Calculated properties

Crystal	Space group	Theory	Result
HfMo₄C₅	R3̄m, rhombohedral	r²SCAN	atomic volume 10.6 A^3/atom
CrFe₄SiB₂	I4/mcm, tetragonal	r²SCAN	magnetic moment 1.19 Bohr magnetons per atom
ScPdAuGa	F4̄3m, cubic	revTPSS	G-modulus 18 GPa; elastic modulus (E) 52 GPa
CsTlGe₂Te₃	P2₁3, cubic	r²SCAN+rVV10	crystal density 5.41 g/cc; decomposition energy (negative if stable) 142 meV per atom; E_coh per atom 2.98 eV/atom
ZnBeS₂	Pmn2₁, orthorhombic	r²SCAN+rVV10	calculated direct gap E_g^dir 3.21 eV
BiInNbTe5	P1	r²SCAN+rVV10	atomic volume 33.1 A^3/atom
ZnBe₃MoN₄	R3m, rhombohedral	r²SCAN	crystal density 5.36 g/cc; decomposition energy (negative if stable) 59 meV per atom; E_coh per atom 5.02 eV/atom
YBiSnO₆	P321, trigonal	r²SCAN+rVV10	heat of formation -2.09 eV/atom